Calculated properties

| Formula | Space group | System | Functional | Remark | Result |
|---|---|---|---|---|---|
| Ba2Pt2Al | R-3m | - | SevenNet-0 (machine-learned potential) | - | atomic volume 35.5 Å^3/atom |
| Y4Sc3InN8 | R3m | - | r²SCAN | - | a-axis length 3.348 Å; c-axis length 65.07 Å |
| ordered Cd0.375Hg0.625Te | Cm | neutral point defect H_i, 32-atom cell | HSE | - | computed largest gap near EF 0.300 eV; computed HOMO-LUMO energy gap ΔEHL 0.000 eV |
| CsPb2F5 | I4/mmm | - | DFT-LDA | - | computed largest gap near EF 3.566 eV; computed HOMO-LUMO energy gap ΔEHL 3.566 eV |
| HfZr2Ti5N4 | Pmm2 | O substituting for N (next to 1 Hf and 5 Ti), 1 in 12 | r²SCAN | - | electronic DOS in a window of about ±0.4 eV centered on the Fermi energy 0.490 states/eV per atom |
| YRuRh2C | Cmmm | Ir substituting for Rh, 1 in 12 | r²SCAN | - | a-axis length 5.881 Å; b 5.890 Å; c-axis length 4.116 Å; mean dopant-site bond length (CN = 2) 2.092 Å; ΔV_atom/V_atom 0.103 % |
| (100)-oriented La4Ag3Sn surface | I4/mmm | 10.8 Å film | GGA-PBEsol | - | surface energy per unit area 0.83 J/m² |
| SnSiGe2 | P-3m1 | (10-10) surface, 7.1 Å film, hydrogen-capped | SOGGA | - | ionization potential (IP) 4.37 eV |
| BaV2O6 | C2/m | (010) surface, 5.6 Å film | GGA-PBEsol | - | conduction band minimum below the vacuum level 3.95 eV |
| MgLa2SiO6 | R-3 | point defect Cu_Mg, 1 in 7 | HSE | doubtful: it includes the strain energy of another functional's geometry | ΔE_sub 5.03 eV |
| Sc4ZrAg5 | P4/mmm | - | GGA-PBEsol | - | min. optical phonon freq. at Γ (imag. as negative) 49.42 cm⁻¹ |
| Mg2Rh3In | Cmmm | - | BEEF-vdW | doubtful: it includes the strain energy of another functional's geometry | formation energy per atom -0.50 eV atom⁻¹ |